decomposition step of surface-bound cyclic CH(O)CH2CH2CHCHCH to cyclic CH(O)CH2CHCHCHCH plus adsorbed H on Mo(110) | rev-vdW-DF2 (remark: not checked against measurements) | ΔEr (each adsorbed species calculated separately) -0.57 eV
the reaction SiICH2CHCH2* → SiCH2CHCH2* + I* on Si-terminated IrSi(011) (axes b < a < c) | RPBE//rev-vdW-DF2 (remark: not checked against measurements) | ΔEr (each adsorbed species calculated separately) -0.35 eV
the reaction CHCHCCO* → CHCHC* + CO* on Ru(10-15) | RPBE//rev-vdW-DF2 (remark: not checked against measurements) | ΔEr (each adsorbed species calculated separately) -1.07 eV
surface decomposition of Al(CH3)2ClF* to Al(CH3)2Cl* + F* on the Al termination of Al3Ta(110) | r2SCAN+rVV10//rev-vdW-DF2 (remark: this method puts whole depositions too far uphill) | ΔEr (each adsorbed species calculated separately) 0.17 eV
cleavage of adsorbed cyclo[CH(SiH3)CHCHCHCH] into adsorbed cyclopentadienyl and adsorbed SiH3 on the mixed Co/Si-terminated CoSi(100) surface | r2SCAN+rVV10//rev-vdW-DF2 (remark: not checked against measurements; the slab's lower magnetic state isn't used) | ΔEr (each adsorbed species calculated separately) -0.37 eV
surface decomposition of CH2* to CH* + H* on the Al termination of Al3Ti(110) | RPBE//rev-vdW-DF2 (remark: not checked against measurements) | ΔEr (each adsorbed species calculated separately) 0.42 eV
reaction Ni(EtCp)* + H* → Ni* + EtCpH* on Al/Ni-terminated NiAl(110), EtCpH: 1-ethylcyclopentadiene | r2SCAN+rVV10//rev-vdW-DF2 (remark: this method puts whole depositions too far uphill) | ΔEr (each adsorbed species calculated separately) 1.99 eV
the reaction CCCCC* → CCCC* + C* on Si-terminated Mo3Si(110) | RPBE//rev-vdW-DF2 (remark: not checked against measurements) | ΔEr (each adsorbed species calculated separately) 0.96 eV
splitting of surface-bound SiCH3 into surface-bound CH3 and one silicon adatom on the nickel/silicon-terminated (111) face of NiSi | rev-vdW-DF2 (remark: not checked against measurements) | ΔEr (each adsorbed species calculated separately) -0.27 eV
reaction Ir(Me-amd)(CO)* → Ir(Me-amd)* + CO* on Ir(111), Me-amd: N,N'-dimethylacetamidinate | optB88-vdW//rev-vdW-DF2 (remark: this method puts whole depositions too far uphill) | ΔEr (each adsorbed species calculated separately) 0.02 eV
F–H bond cleavage in HF* to form F* and H* on Ni-terminated δ-Ni2Si(100) (axis convention b < a < c) | r2SCAN+rVV10//rev-vdW-DF2 (remark: not checked against measurements) | ΔEr (each adsorbed species calculated separately) -0.85 eV
surface decomposition of AlH(CH3)F* to AlH(CH3)* + F* on the Al termination of RuAl(100) | rev-vdW-DF2 (remark: this method puts whole depositions too far uphill) | ΔEr (each adsorbed species calculated separately) 0.79 eV
the reaction Rh(acac)3* → Rh(CH3C(O)CHC(CH2)O)(acac)2* + H* on Rh(111) precovered with 15.9 Si per nm², 1.57 nm² cell, acac: acetylacetonate | optB88-vdW//rev-vdW-DF2 (remark: this method puts whole depositions too far uphill) | ΔEr (each adsorbed species calculated separately) -1.42 eV
clean (110) surface of tungsten, reaction [C4H10O3P]* + Mo(CO)6 → [C4H10O3P]Mo(CO)5* + CO at a full inhibitor layer of butylphosphonic acid (bound by BuPO3H2 → PC4H10O3* + ½ H2; 5.4 per nm²), less one molecule per cell,, in-plane cell area 1.48 nm² | rev-vdW-DF2//r2SCAN+rVV10 (remark: not checked against measurements; the reference layer relaxed to a lower form) | reaction energy with the products still adsorbed, referenced to the separated reactants 1.73 eV
SiH2OC(CH3)(CHC(CH3)(O))* → acac* + SiH2* on the Si-terminated CoSi2(111) surface, acac: acetylacetonate | RPBE//rev-vdW-DF2 (remark: not checked against measurements) | ΔEr (each adsorbed species calculated separately) -0.14 eV
non-crystalline Hf2Si2O5N2, reaction Hf-O + H2O → Hf-OH + H-O of one molecule with one Hf-O bond, cleavage of one 2.02 Å bond selected for a low-lying TS, attacked Hf coordinated to 3 O and 2 N, departing O to 3 Hf at 122° and 133° relative to the cleaved bond | r2SCAN on r2SCAN+rVV10 geometries (remark: the same calculation in r2SCAN+rVV10 missed its lab check on reaction energies; a learned potential made the glass; other bonds change too; the search is unsure in glasses with a metal; the attacked bond doesn't fully break) | reaction energy ΔE referenced to the isolated molecule and the bare glass, negative if favorable -1.78 eV
OH-terminated amorphous SiO2 (4.1 OH nm⁻²), reaction O-H* + HfCp2Cl2 → O-Hf(C5H5)2Cl* + HCl (HfCp2Cl2 = dichlorobis(cyclopentadienyl)hafnium), in-plane cell area 1.45 nm² | ωB97M-V//r2SCAN+rVV10 (remark: not checked against measurements; one patch of a glass that a learned potential made; the slab has a lower form) | reaction energy with the products still adsorbed, referenced to the separated reactants -0.53 eV | reaction energy from the separated reactants to the separated products -0.26 eV | energy of desorption of the volatile product 0.26 eV
reaction of adsorbed RuF5 with adsorbed SiI3 to form adsorbed RuF4 and SiFI3 on CsCl-type RuSi(110) with mixed Ru/Si termination | optB88-vdW//rev-vdW-DF2 (remark: this method puts whole depositions too far uphill) | ΔEr (each adsorbed species calculated separately) 0.25 eV
bare Cu(111), reaction Ta(NMe2)5 → Ta(NMe2)4* + NMe2* (Ta(NMe2)5 = pentakis(dimethylamido)tantalum) at a full inhibitor layer of acetic acid (bound by AcOH → C2H3O2* + ½ H2; 6.7 per nm²), less one molecule per cell,, 1.48 nm² cell | optB88-vdW//r2SCAN+rVV10 (remark: not checked against measurements; a surface atom is drawn up, over an unknown barrier; the inhibitors move aside, over an unknown barrier) | reaction energy with the products still adsorbed, referenced to the separated reactants 1.68 eV
Si(111), with one H on each top Si atom, etch step (*Si)GeH3 → *SiH + GeH2(g) (GeH2 leaving), 1.15 nm² cell | RPBE//r2SCAN+rVV10 (remark: r2SCAN+rVV10 missed its lab check on desorption) | reaction energy to the separated products 1.63 eV
the reaction SiI3N(C(CH3)(NCH3))(CH3)* → SiI2N(C(CH3)(NCH3))(CH3)* + I* on Si-terminated MnP-type RhSi(011) (axes b < a < c) | optB88-vdW//rev-vdW-DF2 (remark: not checked against measurements; a lower, chelated state may have been missed) | ΔEr (each adsorbed species calculated separately) -1.89 eV
CH3CHCH_ads → CH3CHC_ads + H_ads on aluminum-terminated theta-phase CuAl2(001) | r2SCAN+rVV10//rev-vdW-DF2 (remark: not checked against measurements) | ΔEr (each adsorbed species calculated separately) 0.82 eV
clean (111) surface of platinum, reaction Mo(NMe2)4 → Mo(NMe2)3* + NMe2* (Mo(NMe2)4 = tetrakis(dimethylamido)molybdenum), in-plane cell area 1.07 nm² | optB88-vdW//r2SCAN+rVV10 (remark: not checked against measurements; its electronic state is in doubt; other bonds change too) | ΔE_rxn (separated reactants → adsorbed products, surface annealed) -3.45 eV
H abstraction from adsorbed cyclo[CH(SiH2)CHCHCHCH] giving adsorbed cyclo[CH(SiH)CHCHCHCH] and adsorbed H on Si-terminated C54-TiSi2(111) | rev-vdW-DF2 (remark: not checked against measurements) | ΔEr (each adsorbed species calculated separately) -0.30 eV
OH-terminated amorphous InGaZnO4 (6.9 OH nm⁻²), reaction O-H* + Ru(EtCp)2 → O-Ru(EtCp)* + EtCpH (Ru(EtCp)2 = bis(ethylcyclopentadienyl)ruthenium) at a full inhibitor layer of butanethiol (bound by BuSH + OH* → C4H9S* + H2O; 5.2 per nm²), less one molecule per cell,, in-plane cell area 1.16 nm² | r2SCAN+rVV10 (remark: not checked against measurements; one patch of a glass that a learned potential made; the reference layer relaxed to a lower form; the slab has a lower form) | reaction energy from the separated reactants to the separated products 2.32 eV
otherwise hydrogen-terminated Ge(001) 2x1 surface, reaction SiH2CH3* → SiH* + CH4(g) (elimination from an adsorbed fragment; the group's CH3 leaves with one of its own H atoms) at the two atoms of one dimer (Ge-SiH2CH3 and Ge-H), in-plane supercell area 2.56 nm² | ωB97M-V//r2SCAN+rVV10 with a CCSD(T) cluster correction (remark: not checked against measurements) | reaction energy to the separated products 1.84 eV | reaction energy, final state = products on the surface before desorption 1.63 eV | energy required to desorb the gaseous product 0.20 eV
the reaction Ta(NH3)Cl5* → TaCl5* + NH3* on N-terminated ε-TaN(10-11) | rev-vdW-DF2 (remark: this method puts whole depositions too far uphill) | ΔEr (each adsorbed species calculated separately) -0.92 eV
borophosphosilicate glass with three B and two P to 14 Si (modelled as Si28B6P4O75), reaction Si-O + H2O → Si-OH + H-O of one molecule with one Si-O bond, at one 1.65 Å bond picked for a low product, with the attacked Si bonded to 4 O, and the leaving O to 1 P and 1 Si at an angle of 137° to the bond | r2SCAN on r2SCAN+rVV10 geometries (remark: the same calculation in r2SCAN+rVV10 missed its lab check on reaction energies; the glass is a bond-switching model) | reaction energy ΔE referenced to the isolated molecule and the bare glass, negative if favorable -0.54 eV
otherwise hydrogen-terminated Si(001) 2x1 surface, reaction Cl* + H* → HCl(g) (recombinative desorption) at neighbouring atoms of two dimers in one row (Si-Cl and Ge-H), in-plane supercell area 2.36 nm² | HSE06-D3(BJ)//r2SCAN+rVV10 with a ωB97M-V cluster correction (remark: not checked against measurements) | reaction energy, final state = products on the surface before desorption 2.74 eV
CH3C(CH)CH* dissociation to CH2C(CH)CH* + H* over the hexagonal MoSi2(10-11) surface with Si termination | optB88-vdW//rev-vdW-DF2 (remark: not checked against measurements) | ΔEr (each adsorbed species calculated separately) 0.27 eV
bond scission in Mo(NH2)F5* to give MoF5* and NH2* on a β-Mo2N(001) slab terminated by Mo and N atoms | RPBE//rev-vdW-DF2 (remark: this method puts whole depositions too far uphill) | ΔEr (each adsorbed species calculated separately) -1.53 eV
clean germanium-terminated silicon (001) surface, 2×1, reaction C (adatom) + Ge (top layer) → C (top layer) + Ge (adatom) (an adatom's exchange into the top layer), in-plane supercell area 2.36 nm² | HSE06-D3(BJ)//r2SCAN+rVV10 (remark: not checked against measurements) | ΔE_rxn -1.38 eV | ΔEr to the product at the lowest-energy site found -1.60 eV